According to optB88-vdW//rev-vdW-DF2, RuH2 adsorbed on Ru(0001) (remark: the same calculation in rev-vdW-DF2 missed its lab check) has a formation energy (against Ru(s) and H2(g)) of 0.48 eV.